Calculated properties

We ran rVV10 on Mg2MnI4Br2 (C2/m) and found that its bulk elastic modulus is 20 GPa.
When O-site Br (site 3 of 3) in β-Li3PO4 (1/16 substitution) is calculated with optPBE-vdW, the substitutional energy is 6.27 eV.
When a neutral S interstitial in Zr3AlS (Cmcm) (30-atom cell, from the pure elements) is calculated with r2SCAN+SOC, the defect formation energy is -0.87 eV.
When ordered Mn3Si0.25Ge0.75 (Pm-3m) is calculated with HSE06, the density of states within about 0.4 eV of the Fermi energy is 0.530 states/eV per atom, the spin polarization near the Fermi level is -66.84 % and the maximum site-projected spin moment is 4.364 Bohr magnetons.
We ran LDA on a sheet of MgVI4 (P2/m) (2 layers) and found that its maximum site-projected spin moment is 2.495 Bohr magnetons.
When the neutral Ag vacancy (11-fold site) in BaAg8Te6 (R-3) (supercell size: 30 atoms, reference: pure elements) is calculated with PET-OMat-S (machine-learned potential), the defect formation energy is 0.70 eV.
When O-site H in eta-carbide-type Ti4Cu2O (1/4 substitution) is calculated with r2SCAN, the density of states within about 0.4 eV of the Fermi energy is 0.658 states/eV per atom, the spin polarization near the Fermi level is -10.75 %, the total magnetization of the cell is 9.749 Bohr magnetons and the maximum site-projected spin moment is 0.516 Bohr magnetons.
We ran MACE-MPA-0 (machine-learned potential) on the neutral N interstitial in HgSb2 (P-3m1) (in the antimony-rich limit, using a cell of 27 atoms) and found that its defect formation energy is 1.66 eV.
When V substituting for Mo in NbMo2Si6 (C222) (1 in 8) is calculated with optB88-vdW (remark: doubtful: the average over energy may be far from the value at the Fermi level itself, and can even change the other way), the density of states within about 0.4 eV of the Fermi energy is 0.293 states/eV per atom.
When N-site O (site 1 of 6) in YSc3In2N6 (P3m1) (1/24 substitution) is calculated with r2SCAN, the unit cell dimension a is 3.272 angstrom, the unit-cell edge length c is 15.94 angstrom, the mean dopant–neighbour distance over the 6 closest atoms is 2.347 angstrom and the relative change in mean atomic volume is -0.116 %.
When the (010) surface of PdIrTe3 (Cmc21) (10.4 Å film) is calculated with LDA, the WF is 5.01 eV.
When W-site Re in ZnWO4 (P2/c) (1/4 substitution) is calculated with HISS, the calculated energy gap between occupied and unoccupied states is 2.394 eV and the total magnetization of the cell is 1 Bohr magnetons.
We ran PBEsol on Cu10Al3ZnGa2 (Amm2) and found that its V/N is 12.4 Å³ per atom.
We ran SCAN on CaAg4Al6 (P-6m2) and found that its density of states within about 0.4 eV of the Fermi energy is 0.283 states/eV per atom.
We ran GAM on a sheet of Hf3Pt2Se10 (C2/m) (1 layer) and found that its average electron effective mass is 0.59 m_0.
We ran vdW-DF on the (110) face of MgLaCuZn (F-43m) (7.3 Å thick film) and found that its density of states within about 0.2 eV of the Fermi energy is 0.855 states/eV per atom.